Computed values

Task: estimate the r2SCAN result for S migration by the vacancy mechanism in 4H-SiC (P63mc) (path: the lowest for long-range travel within one plane, on Si's site, paired with a vacancy of Si, charge +1) (remark: a rival form or path lies close; the supercell may bias an open shell's anisotropy; not checked against measurements).
Answer: minimum eigenvalue of ΔP<sub>ij</sub> = P<sub>ij</sub>(saddle) − ⟨P<sub>ij</sub>(ground state)⟩, averaged over orientations, P being the elastic dipole tensor (positive for expansion) -2.1 eV, middle principal value of the elastic dipole difference between the transition state and the orientational average of the ground state, positive for expansion 5.8 eV and max. principal value of the migration dipole tensor, transition state minus orientational average of the ground state (> 0 for expansion) 29.3 eV

Task: estimate the HISS result for an Y<sub>Hf</sub>-H<sub>i</sub> pair in monoclinic hafnium dioxide (No. 14) (μ<sub>tot</sub>(q = -1) = 1 μB, μ<sub>tot</sub>(q = -2) = 0 μB, q = -2 in a metastable atomic configuration) (remark: one charge is never the lowest (negative U); a lower electronic state was found; the pair isn't bound at some charges; such values missed their lab check).
Answer: E<sub>opt</sub> (vertical), electron photoionization to the conduction band from charge -2 0.93 eV

Q: What does PBE0-D3(BJ)//ωB97X-D3(BJ) give for the gas-phase dissociative electron attachment e⁻ + LaH(iPr)2 → La(iPr)2 + H⁻ (remark: not checked against measurements)?
A: The E<sub>th</sub> (thermochemical, 0 K) is 2.28 eV.

Task: estimate the rev-vdW-DF2//r2SCAN+rVV10 result for the etch step (*N)2(*NH)Si(OCH3) + HCl(g) → (*N)2(*NH)SiCl + CH3OH(g) (HCl replacing OCH3) on β-Si3N4(0001) with 6.0 NH2 and 6.0 NH per nm² (1.50 nm² cell) (remark: r2SCAN+rVV10 missed its lab check on barriers; a higher saddle may lie on the way; a proton is already shared or passed in the adsorbed state; the saddle may be that of another motion).
Answer: activation energy from the adsorbed state 2.15 eV